HSE run on magnesium cadmium zinc telluride (MgCdZn3Te5) (space group Imm2), (100) facet, thickness t = 4.4 Å finished: average distance from each atom to its closest neighbor = 2.628 Å, height difference between the highest and lowest nuclei in the film = 3.066 Å, shortest interatomic distance = 2.576 Å
r²SCAN run on intermetallic Ti3Rh2Pt2 (space group C2/m), (001) facet, thickness t = 6.3 Å finished: average distance from each atom to its closest neighbor = 2.507 Å, height difference between the highest and lowest nuclei in the film = 4.851 Å, shortest interatomic distance = 2.426 Å
HSE06+D3 run on F2I2O6Sn (space group P21), nanosheet, 1 monolayer finished: average distance from each atom to its closest neighbor = 1.854 Å, distance between the outermost atomic planes = 2.583 Å, unit cell dimension a = 5.484 Å, b lattice parameter = 6.108 Å
GGA-PBEsol run on neptunium nickel germanide (NpNi2Ge2) (space group I4/mmm), (100) facet, thickness t = 8.0 Å (remark: not the ground state) finished: average distance from each atom to its closest neighbor = 2.427 Å, height difference between the highest and lowest nuclei in the film = 6.510 Å, shortest interatomic distance = 2.305 Å
HSE run on scandium gallium nitride (ScGa2N3) (space group Cmc21), (010) facet, thickness t = 8.6 Å finished: average distance from each atom to its closest neighbor = 1.912 Å, height difference between the highest and lowest nuclei in the film = 6.544 Å, shortest interatomic distance = 1.810 Å
GGA-PBEsol run on CdHgTe2, (001) film, about 12 Å thick (on the ordered crystal's own axes), with Se for the outermost Te finished: average distance from each atom to its closest neighbor = 2.705 Å, distance between the outermost atomic planes = 9.545 Å, first-neighbor distance from a substitutional site to the film's host atoms = 2.635 Å
r²SCAN run on intermetallic Cu3Sn (space group P63/mmc), (10-10) facet, thickness t = 14.3 Å finished: average distance from each atom to its closest neighbor = 2.567 Å, height difference between the highest and lowest nuclei in the film = 12.90 Å, shortest interatomic distance = 2.458 Å
HSE run on BaCuPS4 (space group I-4), (100) facet, thickness t = 10.1 Å finished: average distance from each atom to its closest neighbor = 2.239 Å, height difference between the highest and lowest nuclei in the film = 8.712 Å, shortest interatomic distance = 2.007 Å
GGA-PBEsol run on potassium sodium antimonide (KNa2Sb) (space group Fm-3m), (110) facet, thickness t = 5.4 Å finished: average distance from each atom to its closest neighbor = 3.167 Å, height difference between the highest and lowest nuclei in the film = 3.576 Å, shortest interatomic distance = 3.100 Å
r²SCAN run on CuGaGe (space group F-43m), (110) surface, 6.1 Å film finished: average distance from each atom to its closest neighbor = 2.492 Å, height difference between the highest and lowest nuclei in the film = 4.263 Å, shortest interatomic distance = 2.451 Å
GGA-PBEsol run on Fe3Co2Pt4 (space group C2/m), (001) surface, 15.0 Å film finished: average distance from each atom to its closest neighbor = 2.533 Å, height difference between the highest and lowest nuclei in the film = 13.75 Å, shortest interatomic distance = 2.436 Å
r²SCAN run on intermetallic Nb8In (space group I4/mmm), (100) facet, thickness t = 14.7 Å finished: average distance from each atom to its closest neighbor = 2.792 Å, height difference between the highest and lowest nuclei in the film = 13.21 Å, shortest interatomic distance = 2.634 Å